Computed values

HfZrSnN [P-6m2], neutral vacant N site (VN), 32-atom host supercell by DFT (r2SCAN) => mean outward shift of the defect site's first shell of neighbours 0.005 Å, largest shift of a host atom 0.027 Å
Sc₂CuGa₂ (100) surface [P4/mbm], slab thickness = 12.9 Å by DFT (PBEsol) => surface energy 1.67 J/m2
thortveitite (scandium disilicate), Li-for-Sc substitution (LiSc), 1 of 8 replaced by LDA+U => net spin moment of the cell 2 μB, largest spin moment on one atom 0.457 μB
Pb₃SSeTe [C2/m] by optB86b-vdW (remark: doubtful) => electron effective mass 0.14 m_e
W3SeO12 [C2] by hybrid DFT (HSE06) => calculated band gap 2.95 eV
Na₂MgIrO₄ [P2/m] by hybrid DFT (HSE06) => density of states within about 0.4 eV of the Fermi level 0.009 states/eV per atom, largest spin moment on one atom 0.575 μB
YbPt₃ [Pm-3m], Ir-for-Pt substitution (IrPt), 1 of 24 replaced by DFT (PBEsol) (remark: doubtful) => largest spin moment on one atom 0.512 μB
zinc orthotitanate (Zn₂TiO₄) [P4₃22] by hybrid DFT (HSE06) => calculated widest gap near the Fermi level 4.165 eV, calculated gap between filled and empty levels 4.165 eV [experiment: Zn2TiO4 (cubic inverse spinel, Fd-3m): optical gap 3.56 eV (direct Tauc plot, phase assigned within multiphase powder, diffuse reflectance Tauc plot)]
MoIr₂ (010) surface [Cmcm], slab thickness = 14.3 Å by DFT (PBEsol) => surface energy 3.58 J/m2
γ-nickel orthosilicate, Nb-for-Si substitution (NbSi), 1 of 4 replaced by r2SCAN+rVV10 => net spin moment of the cell 15 μB, largest spin moment on one atom 1.626 μB
YTi2Rh2 [I4/mmm], (100) surface, 4.2 Å film by DFT (r2SCAN) => density of states within about 0.2 eV of the Fermi level 1.161 states/eV per atom
Sr₂Ir₄ZnSn₃ [P-4m2], neutral vacant Sn site (VSn) (4-fold site), 30-site supercell, all Δμ = 0 relative to the elemental phases by r2SCAN+SOC (remark: doubtful: it includes the strain energy of another functional's geometry) => formation energy 2.55 eV
Rb₂PdHg₂Cl₈ [C2/m], F-for-Cl substitution (FCl) (1-fold site), 1 of 16 replaced by SG4 => calculated widest gap near the Fermi level 1.856 eV, calculated gap between filled and empty levels 1.856 eV
Mg₂AuAg (110) surface [Fm-3m], slab thickness = 13.9 Å by vdW-DF-cx => density of states within about 0.2 eV of the Fermi level 0.328 states/eV per atom
ZrBrCl [R3m], 2D sheet, number of layers: 4 by r2SCAN+D3(BJ) => mean distance to the nearest neighbour 2.652 Å, height between the outermost atoms 23.55 Å, mean spacing of the layers 6.669 Å
TaIr [Pmma], Cd-for-Ir substitution (CdIr) (site 2 of 2), 1 of 12 replaced by r2SCAN+SOC => substitution energy 2.36 eV
In2AlPAs2 [P3m1], neutral P vacancy (next to 3 Al and 1 In), 48-atom cell, from the pure elements by hybrid DFT (HSE06) (remark: doubtful: it includes the strain energy of another functional's geometry) => formation energy 3.55 eV
Ba₃Fe₂AlO₉ [P-3m1], Sr-for-Ba substitution (SrBa) (site 2 of 2), 1 of 9 replaced by DFT (PBEsol) (remark: doubtful: the cells may differ in a second way, such as a distortion that only some of them made, so their differences needn't come from the stated change) => substitution energy -0.36 eV
orthorhombic perovskite samarium scandate (100) surface, slab thickness = 8.6 Å by DFT (PBEsol) => largest spin moment on one atom 4.976 μB
Nb₃Se₄ (0001) surface [P6₃/m], slab thickness = 6.9 Å by vdW-DF-C09 => work function 4.41 eV
TiNb₂Mn₃ (110) surface [P4/mmm], slab thickness = 4.2 Å by DFT (r2SCAN) (remark: doubtful) => calculated band gap 0.00 eV
Tl₂MnCl₂Br₄ (101) surface [I4/mmm], slab thickness = 17.1 Å by r2SCAN+rVV10 (remark: doubtful: it includes the strain energy of another functional's geometry) => surface energy 0.17 J/m2
ordered Ba₂IrAl₀.₅Ga₀.₅ [Pm] by PET-OMAD-S (machine-learned potential) => volume 36.9 Å³/atom
Ti₃Mo₃PtAl [R3], Ga-for-Al substitution (GaAl), 1 of 4 replaced by hybrid DFT (HSE06) => substitution energy -0.06 eV